compound	symmetry	functional	formation energy per atom [eV per atom]	experiment
orthorhombic calcium fluoride	-	hybrid DFT (HSE06)	-4.03	CaF2 (Fm-3m): formation enthalpy = -1225.9 kJ/mol (298 K)
DyBiOS2	No. 129	DFT (r2SCAN)	-1.94	-
Pb2(BO3)I	P321	r²SCAN+rVV10	-1.72	-
Ca2SnSe4	No. 65	r²SCAN+rVV10	-1.47	-
Y4SiSb2Br	I4/mmm	DFT (r2SCAN)	-1.28	-
Mo2Si3As	No. 99	DFT (r2SCAN)	-0.28	-
ZrSeS	No. 156	HSE06+D3	-1.64	-
thallium monoselenide	No. 221	DFT (r2SCAN)	-0.13	TlSe (tetragonal, I4/mcm): formation enthalpy = -61.1 kJ/mol (298 K)